DFT results

PBEsol (partly with r²SCAN force constants) + T-matrix and Boltzmann transport predicts that O replacing As (O_As) in c-boron monoarsenide (charge -1, 2 unpaired electrons, O relaxed off the site, no free-carrier scattering, 1e20 defects/cm³, 300 K, relaxation-time approximation) (remark: the same calculation in r2SCAN missed its lab check on dopants that give free carriers; leaves out scattering by the defect's spin or reorientation; from a small supercell, whose images affect the defect strongly) has a phonon frequency (below which 50% of the heat is carried) of 1.9 THz and a phonon mean free path (below which 50% of the heat is carried) of 550 nm. r²SCAN + T-matrix and Boltzmann transport predicts that Ti replacing Ga (Ti_Ga) in gallium monoarsenide (GaAs) (charge +1, no free-carrier scattering, 1e20 defects/cm³, 300 K, relaxation-time approximation) (remark: this method missed its lab check on dopants that give free carriers; the defect's scattering is probably a little low) has a phonon frequency (below which 50% of the heat is carried) of 1.6 THz and a phonon mean free path (below which 50% of the heat is carried) of 140 nm. r²SCAN + T-matrix and Boltzmann transport predicts that Si on Ge's site in diamond-cubic Ge (Fd-3m) (neutral, 1e20 defects/cm³, 300 K, relaxation-time approximation) (remark: this method missed its lab check) has a phonon frequency (below which 50% of the heat is carried) of 1.4 THz and a phonon mean free path (below which 50% of the heat is carried) of 450 nm. r²SCAN + T-matrix and Boltzmann transport predicts that Er replacing Ga (Er_Ga) in β-gallium sesquioxide (C2/m) (octahedral Ga site, neutral, 1e20 defects/cm³, 300 K, relaxation-time approximation) (remark: this method missed its lab check) has a phonon frequency (below which 50% of the heat is carried) of 2.1 THz and a phonon mean free path (below which 50% of the heat is carried) of 48 nm. r²SCAN + T-matrix and Boltzmann transport predicts that interstitial H in zinc-blende GeSi (F-43m) (ordered model, charge -1, no free-carrier scattering, 1e20 defects/cm³, 300 K, relaxation-time approximation) (remark: this method missed its lab check on dopants that give free carriers; the real, disordered material conducts heat much less well) has a phonon frequency (below which 50% of the heat is carried) of 1.8 THz and a phonon mean free path (below which 50% of the heat is carried) of 880 nm. HSE06 (partly with r²SCAN force constants) + T-matrix and Boltzmann transport gives Ni on C's site in C (Fd-3m) (charge -1, 3 unpaired electrons, no free-carrier scattering, 1e20 defects/cm³, 300 K, relaxation-time approximation) (remark: the same calculation in r2SCAN missed its lab check on dopants that give free carriers; leaves out scattering by the defect's spin or reorientation; from a small supercell, whose images affect the defect strongly) a phonon frequency (below which 50% of the heat is carried) of 5.5 THz and a phonon mean free path (below which 50% of the heat is carried) of 820 nm. r²SCAN + T-matrix and Boltzmann transport gives Zr on C's site in 3C-SiC (F-43m) (charge +2, Zr relaxed off the site, like an interstitial beside a vacancy, no free-carrier scattering, 1e20 defects/cm³, 300 K, relaxation-time approximation) (remark: this method missed its lab check on dopants that give free carriers; the defect's scattering is probably a little low; may not be converged in the phonon mesh) a phonon frequency (below which 50% of the heat is carried) of 1.8 THz and a phonon mean free path (below which 50% of the heat is carried) of 3500 nm. PBEsol (partly with r²SCAN force constants) + T-matrix and Boltzmann transport gives As replacing Ga (As_Ga) in gallium mononitride (GaN) (charge +2, no free-carrier scattering, 1e20 defects/cm³, 300 K, relaxation-time approximation) (remark: the same calculation in r2SCAN missed its lab check on dopants that give free carriers; the defect's scattering is probably a little low) a phonon frequency (below which 50% of the heat is carried) of 2.5 THz and a phonon mean free path (below which 50% of the heat is carried) of 630 nm. r²SCAN + T-matrix and Boltzmann transport predicts that Fe replacing Al (Fe_Al) in aluminium nitride (AlN) (charge +1, 4 unpaired electrons, no free-carrier scattering, 1e20 defects/cm³, 300 K, relaxation-time approximation) (remark: this method missed its lab check on dopants that give free carriers; the defect's scattering is probably a little low; leaves out scattering by the defect's spin or reorientation; sensitive to a small gap between the defect's levels) has a phonon frequency (below which 50% of the heat is carried) of 3.3 THz and a phonon mean free path (below which 50% of the heat is carried) of 420 nm. HSE06 (partly with r²SCAN force constants) + T-matrix and Boltzmann transport gives S replacing P (S_P) in zinc blende boron monophosphide (charge +1, no free-carrier scattering, 1e20 defects/cm³, 300 K, relaxation-time approximation) (remark: the same calculation in r2SCAN missed its lab check on dopants that give free carriers) a phonon frequency (below which 50% of the heat is carried) of 5.6 THz and a phonon mean free path (below which 50% of the heat is carried) of 630 nm. HSE06 (partly with r²SCAN force constants) + T-matrix and Boltzmann transport predicts that P replacing Be (P_Be) in wurtzite beryllium monoxide (P6₃mc) (charge +3, no free-carrier scattering, 1e20 defects/cm³, 300 K, relaxation-time approximation) (remark: the same calculation in r2SCAN missed its lab check on dopants that give free carriers; the defect's scattering is probably a little low; from a small supercell, whose images affect the defect strongly; the force constants are rough) has a phonon frequency (below which 50% of the heat is carried) of 5.6 THz and a phonon mean free path (below which 50% of the heat is carried) of 110 nm. HSE06 (partly with r²SCAN force constants) + T-matrix and Boltzmann transport predicts that Er replacing In in zinc-blende indium monophosphide (neutral, 1e20 defects/cm³, 300 K, relaxation-time approximation) (remark: the same calculation in r2SCAN missed its lab check) has a phonon frequency (below which 50% of the heat is carried) of 1.3 THz and a phonon mean free path (below which 50% of the heat is carried) of 250 nm. PBEsol (partly with r²SCAN force constants) + T-matrix and Boltzmann transport predicts that Ti replacing B (Ti_B) in zinc blende boron nitride (charge +1, no free-carrier scattering, 1e20 defects/cm³, 300 K, relaxation-time approximation) (remark: the same calculation in r2SCAN missed its lab check on dopants that give free carriers; the defect's scattering is probably a little low; from a small supercell, whose images affect the defect strongly) has a phonon frequency (below which 50% of the heat is carried) of 11 THz and a phonon mean free path (below which 50% of the heat is carried) of 79 nm. PBEsol (partly with r²SCAN force constants) + T-matrix and Boltzmann transport predicts that Ta replacing Si (Ta_Si) in beta-trisilicon tetranitride (P6₃/m) (charge +1, no free-carrier scattering, 1e20 defects/cm³, 300 K, relaxation-time approximation) (remark: the same calculation in r2SCAN missed its lab check on dopants that give free carriers; the defect's scattering is probably a little low; this method makes the pure crystal's conductivity far too high) has a phonon frequency (below which 50% of the heat is carried) of 6.1 THz and a phonon mean free path (below which 50% of the heat is carried) of 31 nm. r²SCAN + T-matrix and Boltzmann transport predicts that As replacing In (As_In) in IGZO (ZnInGaO₄) (R3m) (ordered model, charge +2, no free-carrier scattering, 1e20 defects/cm³, 300 K, relaxation-time approximation) (remark: this method missed its lab check on dopants that give free carriers; the defect's scattering is probably a little low; the real, disordered material conducts heat much less well) has a phonon frequency (below which 50% of the heat is carried) of 1.5 THz and a phonon mean free path (below which 50% of the heat is carried) of 240 nm. PBEsol (partly with r²SCAN force constants) + T-matrix and Boltzmann transport predicts that C replacing Al (C_Al) in alpha-aluminum(III) oxide (R3̄c) (charge +1, C relaxed off the site, no free-carrier scattering, 1e20 defects/cm³, 300 K, relaxation-time approximation) (remark: the same calculation in r2SCAN missed its lab check on dopants that give free carriers; the defect's scattering is probably a little low) has a phonon frequency (below which 50% of the heat is carried) of 3.8 THz and a phonon mean free path (below which 50% of the heat is carried) of 62 nm. HSE06 (partly with r²SCAN force constants) + T-matrix and Boltzmann transport predicts that N on As's site in zinc-blende InAs (F-43m) (neutral, 1e20 defects/cm³, 300 K, relaxation-time approximation) (remark: the same calculation in r2SCAN missed its lab check) has a phonon frequency (below which 50% of the heat is carried) of 1.0 THz and a phonon mean free path (below which 50% of the heat is carried) of 470 nm. PBEsol (partly with r²SCAN force constants) + T-matrix and Boltzmann transport predicts that C at an interstitial site (Cᵢ) in elemental silicon (Si) (neutral, 1e20 defects/cm³, 300 K, relaxation-time approximation) (remark: the same calculation in r2SCAN missed its lab check; rough, as its electronic state depends on the k-points; rough, as it relaxed to another structure than r2SCAN's; that move may be an artifact of one k-point; rough, as its distortion may be an artifact of one k-point) has a phonon frequency (below which 50% of the heat is carried) of 1.4 THz and a phonon mean free path (below which 50% of the heat is carried) of 410 nm. HSE06 (partly with r²SCAN force constants) + T-matrix and Boltzmann transport gives H at an interstitial site (Hᵢ) in gallium monophosphide (GaP) (charge +1, no free-carrier scattering, 1e20 defects/cm³, 300 K, relaxation-time approximation) (remark: the same calculation in r2SCAN missed its lab check on dopants that give free carriers; the defect's scattering is probably a little low; rough, as an atom is too loosely held to be harmonic) a phonon frequency (below which 50% of the heat is carried) of 1.7 THz and a phonon mean free path (below which 50% of the heat is carried) of 180 nm. r²SCAN + T-matrix and Boltzmann transport gives N replacing O (N_O) in tetragonal germanium(IV) oxide (charge -1, no free-carrier scattering, 1e20 defects/cm³, 300 K, relaxation-time approximation) (remark: this method missed its lab check on dopants that give free carriers; the defect's scattering is probably a little low) a phonon frequency (below which 50% of the heat is carried) of 4.0 THz and a phonon mean free path (below which 50% of the heat is carried) of 74 nm.